{"formula": "F diffusion along the coherent interface of W(001) with TiN(001)", "case": "matched at 1:1 surface cells, rotated by 0°, TiN strained by 5.9% and 5.9%", "xc": "r²SCAN", "remark": "this method missed its lab check; an idealized interface; metastable, as the host can rebuild around the defect", "ΔE(F_i) relative to the most stable F state there [eV]": 0.00}